* gaseous SBr2, name: sulfur dibromide: ωB97X-D3(BJ) r(S-Br) (center to ligand) 2.165 Å, θ_Br-S-Br 103 deg